| Formula | Symmetry | System | Theory | Remark | Average transverse strain [%] |
|---|---|---|---|---|---|
| PtCoOSe | R3m, #160 | [11-20] axis strained uniaxially by -3% | PBE | - | 0.919 |
| MnCoPt3Pd3 | P-4m2, #115 | [001] axis strained uniaxially by -1.2% | PBE | - | 0.474 |
| IGZO | R3m, #160 | [11-20] axis strained uniaxially by +1% | PBEsol | - | -0.350 |
| MgFeO3 | R-3, #148 | [0001] axis strained uniaxially by -2% | PBEsol | - | 0.507 |
| CeCdCuO4 | I4mm | +0.5% uniaxial strain along [110] | r2SCAN | - | -0.135 |
| WMoS3Se | P3m1, #156 | [1-100] axis strained uniaxially by +3% | PBE+D3(BJ) | - | -0.509 |
| 10H-silicon carbide | P3m1, #156 | [0001] axis strained uniaxially by -1.2% | PBEsol | - | 0.125 |
| PbFe2ZrO6 | R3 | +2% uniaxial strain along [0001] | PBE | - | -0.393 |
| Zn2HfSnO6 | R3 | -1.5% uniaxial strain along [0001] | PBE | - | 0.376 |
| InGa3O6 | R3 | +1.5% uniaxial strain along [0001] | PBEsol | - | -0.347 |
| A-type lanthana | - | [11-20] axis strained uniaxially by +2% | PBEsol | - | -0.790 |
| In3GaTe2Se2 | P3m1, #156 | [11-20] axis strained uniaxially by +0.8% | PBE+D3(BJ) | - | -0.211 |
| SrCuSb | P6_3/mmc, #194 | [0001] axis strained uniaxially by -2% | r2SCAN | - | 0.334 |
| Co5Pd | R32 | -3% uniaxial strain along [1-100] | PBEsol | - | 0.937 |
| ZrWC2 | P-6m2, #187 | [1-100] axis strained uniaxially by +2.4% | PBEsol | - | -0.486 |
| MoSi4C5 | P3m1, #156 | [11-20] axis strained uniaxially by +0.8% | PBEsol | - | -0.174 |
| Nb4TaN5 | P-6m2, #187 | [0001] axis strained uniaxially by +2% | PBEsol | - | -0.344 |
| SbB7N8 | Cm | +1.5% uniaxial strain along [010] | PBE+D3(BJ) | doubtful: the k-mesh, or the interpolation on it, may be too coarse | -0.237 |
| Li2TaNbO6 | R3, #146 | [0001] axis strained uniaxially by +1.2% | PBEsol | - | -0.332 |
| Cd2STe | P3m1, #156 | [11-20] axis strained uniaxially by -0.5% | PBEsol | - | 0.193 |
| gallium(II) sulfide | R3m, #160 | [0001] axis strained uniaxially by +2.4% | PBE+D3(BJ) | - | -0.145 |
| O3-sodium cobalt oxide | - | [1-100] axis strained uniaxially by +2.4% | r2SCAN | - | -0.547 |
| CdZnSSe | P3m1 | +2.4% uniaxial strain along [0001] | PBEsol | - | -0.737 |
| Ga4PBi2Sb | I-42m, #121 | [001] axis strained uniaxially by +4.5% | PBEsol | - | -1.349 |
| TiBiFe2O6 | R3, #146 | [0001] axis strained uniaxially by -1.5% | PBEsol | not the ground state | 0.415 |
| MgNb2O6 | P-421m | +1.5% uniaxial strain along [110] | PBE | - | -0.224 |
| GeSi7 | R3m, #160 | [0001] axis strained uniaxially by +1.5% | PBEsol | - | -0.260 |
| Ba2LaFe3O9 | P-3m1, #164 | [11-20] axis strained uniaxially by +2% | LDA | - | -0.485 |
| MoN | P63/mmc | -4.5% uniaxial strain along [0001] | PBE | - | 1.334 |
| α-silicon nitride | - | [11-20] axis strained uniaxially by -1% | PBEsol | - | 0.258 |
| Mn3Ir | P63/mmc | -0.75% uniaxial strain along [1-100] | PBE | - | 0.214 |
| MnFeAs | P4/nmm | +1.5% uniaxial strain along [110] | PBE | - | -0.270 |